r²SCAN+D3(BJ) gives the α-gallium(0 1 0) surface (11.5 Å slab) a work function of 4.65 eV. In experiments on Ga (Cmce), the work function is 4.32 eV (polycrystal, photoelectric effect).
DFT (PBEsol) predicts that an In substitutional on Ge in ThGeSe (I4/mmm) (1 out of 10) (remark: doubtful) has a DOS within ~0.4 eV of EF of 0.300 states/eV per atom.
DFT (PBEsol) predicts that the orthorhombic osmium diboride(1 0 0) surface (4.3 Å slab) has an average nearest-neighbor distance of 1.878 Å, a slab thickness between the outermost nuclei of 2.765 Å and a shortest interatomic contact of 1.722 Å.
DFT (r2SCAN) gives a Zn substitutional on Al in CaLaAlO₄ (I4mm) (1 out of 5) a total magnetic moment per cell of 1 μ_B and a largest local spin magnetic moment μ_spin of 0.153 μ_B.
MACE-MPA-0 (machine-learned potential) predicts that GeCSi₁₀ (Cm) has a volume per atom of 18.8 Å³ per atom.
DFT-LDA gives the ordered Cd₀.₂Zn₀.₈S(112̄0) surface (R3m) (5.8 Å slab) (remark: doubtful: it includes the strain energy of another functional's geometry) a specific surface energy of 0.68 J/m^2.
PBE+D4 predicts that a Te substitutional on Se (site 4 of 5) in Cd₆SSe₅ (Cm) (1 out of 15) (remark: doubtful: it includes the strain energy of another functional's geometry) has a substitutional energy of 0.49 eV.
PBE+U predicts that the (100) surface of TiVO4 (Pmn21) (5.6 Å film) (remark: doubtful: it includes the strain energy of another functional's geometry) has a specific surface energy of 0.38 J/m^2.
DFT-LDA gives the CaAg(0 0 1) surface (Cmcm) (4.6 Å slab) (remark: doubtful: it includes the strain energy of another functional's geometry) a specific surface energy of 0.84 J/m^2.
revTPSS predicts that a (1 0 0)-oriented surface of hafnium germanate (HfGeO₄) (Cmmm) (9.8 Å slab) has an ionization potential of 7.70 eV.
DFT (PBEsol) gives ordered In₀.₅Al₀.₂₅Ga₀.₂₅As₀.₂₅Sb₀.₇₅ (Amm2) a volume per atom of 30.2 Å³ per atom.
DFT (r2SCAN) gives the IrCu(112̄0) surface (R3̄m) (5.3 Å slab) a specific surface energy of 2.49 J/m^2.
rev-vdW-DF2 predicts that a 2D sheet of boron nitride (BN) (P6̄m2) (4 ML) (remark: doubtful) has an electron affinity χ of 1.75 eV. As measured, BN (cubic, F-43m) has an electron affinity of -0.3 eV.
DFT-LDA gives the (11-20) surface of Cd2Zn3S3Se2 (R3m) (4.0 Å film) (remark: doubtful: it includes the strain energy of another functional's geometry) a specific surface energy of 0.43 J/m^2.
DFT (PBE) predicts that the AuInSeTe(112̄0) surface (R3m) (9.1 Å slab) has a specific surface energy of 0.11 J/m^2.
DFT (PBE) gives a neutral vacant O site (site 1 of 3) in ordered Hf₀.₂₅Ti₀.₇₅O₂ (Cmmm) (vs. pure elements, 24 atoms/cell) (remark: doubtful: it includes the strain energy of another functional's geometry) an energy of formation of 4.68 eV.